fluorinated α-Al2O3(0001) with 15.3 F/nm², reaction AlBr2* + F* + SiBr4(g) → AlBr3* + SiFBr3(g) at a top Al atom (originally bonded to 3 O and 3 F), 1.37 nm² surface cell by rev-vdW-DF2//r2SCAN+rVV10 (remark: not checked against measurements; a state may be metastable) -> energy of reaction for ligand uptake 0.34 eV
fluorinated (-111) facet of m-HfO2 carrying 18.3 F per square nanometre, reaction Hf* + F* + CH4(g) → Hf(CH3)* + HF(g) at a top Hf atom (originally bonded to already come out onto the surface, 6.3 Å from its site, and has 6 F), 1.31 nm² cell of a rebuilt version of the surface by HSE06-D3(BJ)//r2SCAN+rVV10 (remark: not checked against measurements; the surface has many rebuilt forms, and lower ones may exist; the surface is metastable, as it has a lower form) -> energy of reaction for ligand uptake 2.25 eV
β-ZrF4(100) with one added ZrF4 unit, reaction ZrCl* + F* + HCl(g) → ZrCl2* + HF(g) at the added Zr atom (originally bonded to 6 F), 1.54 nm² cell by rev-vdW-DF2//r2SCAN+rVV10 (remark: not checked against measurements) -> energy of reaction for ligand uptake 0.30 eV
bare monoclinic HfO2(-111), reaction Hf(CH3COO)* + CH3COOH(g) → Hf(CH3COO)2* + H* (on O) at a top Hf atom (originally bonded to 6 O), 1.31 nm² cell by RPBE//r2SCAN+rVV10 (remark: not checked against measurements; a state may be metastable) -> energy of reaction for ligand uptake -0.70 eV
α-AlF3(01-12) at the pentacoordinated surface site, reaction Al* + F* + SiI4(g) → AlI* + SiFI3(g) at a top Al atom (originally bonded to 5 F), 1.92 nm² surface cell by HSE06-D3(BJ)//r2SCAN+rVV10 (remark: not checked against measurements; a state may be metastable) -> energy of reaction for ligand uptake 0.58 eV
fluorinated w-ZnO(10-10) (11.9 F/nm²), reaction Zn* + F* + H2(g) → ZnH* + HF(g) at a top Zn atom (originally bonded to 4 F and 1 O), 1.34 nm² surface cell by r2SCAN+rVV10 (remark: not checked against measurements; a state may be metastable; the surface is metastable, as it has a lower form) -> energy of reaction for ligand uptake 1.10 eV